Calculations on RbYHf2O6 (space group P21/c) with first-order quasi-harmonic phonons in HSE06 (with r²SCAN's k-mesh correction) yield a HSE06 share of the thermal expansion from γ > 0 modes offset by γ < 0 modes at room temperature of 0.00 %.